Simulation summary

Compound	Symmetry	System	Functional	Remark	Cleavage energy E_cl [J/m2]
SbGaSe2Te	R3m	2D slab, 1 monolayer	PBE+D3(BJ)	-	0.47
α-GeSe	Pnma	sheet, 1 layer	rev-vdW-DF2	doubtful	0.46
rhombohedral graphite (carbon)	R-3m	2D slab, thickness of 2 layers	LDA	-	0.17
TaWS4	Cm	2D slab, 1 monolayer	PBE+D3(BJ)	-	0.59
BiSb3Te6	Cm	sheet, 2 layers	PBE+D3(BJ)	-	0.47
SnSSe	P63mc	sheet, 1 layer	PET-MAD-S 1.6+D3(BJ) (machine-learned potential)	-	0.30
GaNbS2Se2	Pm	2D slab, 1 monolayer	r2SCAN+D3(BJ)	-	0.34
GaS	R-3m	sheet, 1 layer	MACE-MPA-0+D3(BJ) (machine-learned potential)	-	0.31
MgPb3O4	I4mm	2D slab, thickness of 2 layers	vdW-DF-C09	-	0.42
GaCCl	P-3m1	2D slab, thickness of 2 layers	rev-vdW-DF2	-	0.25
Mo3SeS5	Cm	sheet, 2 layers	LDA	-	0.35
WMoSe2Te2	Pm	2D slab, 1 monolayer	PET-OMat-S+D3(BJ) (machine-learned potential)	-	0.54
HfZrSe4	C2/m	2D slab, thickness of 2 layers	PBE+D3(BJ)	-	0.46
ZrSnSe2Te2	Pm	sheet, 1 layer	PBE+D3(BJ)	-	0.36
ZrPCl	P3m1	2D slab, 1 monolayer	PET-OMAD-S+D3(BJ) (machine-learned potential)	-	0.57
MoTe4Br	P-1	2D slab, thickness of 2 layers	r2SCAN+rVV10	-	0.32
W2Se3Te	Pmc21	2D slab, 1 monolayer	PBE+D3(BJ)	-	0.59
WMoTe4	Pm	sheet, 1 layer	PBE+D3(BJ)	-	0.57
Sc2SeTe2	R3m	sheet, 2 layers	PET-OMAD-S+D3(BJ) (machine-learned potential)	-	0.66
HfSnSe4	P2/m	2D slab, thickness of 2 layers	r2SCAN+D3(BJ)	-	0.31
2H beta-gallium(II) selenide	-	2D slab, thickness of 4 layers	PBE+D3(BJ)	-	0.31
PbSnI6	R3	sheet, 1 layer	r2SCAN+D3(BJ)	-	0.18
ScSbSe2Te	R3m	2D slab, thickness of 2 layers	SevenNet-l3i5+D3(BJ) (machine-learned potential)	-	0.41
MoVS4	Pmma	2D slab, thickness of 3 layers	PBE+D3(BJ)	-	0.61
TaNbSe2Te2	Cm	2D slab, 1 monolayer	PBE+D3(BJ)	-	0.62
Fe2SSe	P4mm	sheet, 3 layers	rev-vdW-DF2	doubtful	0.41
3R-MoS2	R3m	sheet, 1 layer	LDA	-	0.33
InScTe3	Cm	sheet, 2 layers	SevenNet-l3i5+D3(BJ) (machine-learned potential)	-	0.44
GeSb2Se4	R3m	2D slab, thickness of 2 layers	rev-vdW-DF2	-	0.41
Cu2ReBr6	R-3	2D slab, 1 monolayer	rev-vdW-DF2	-	0.27
BiTeCl	P63mc	sheet, 3 layers	PBE+D3	-	0.34
BN	P-6m2	sheet, 3 layers	optB88-vdW	-	0.56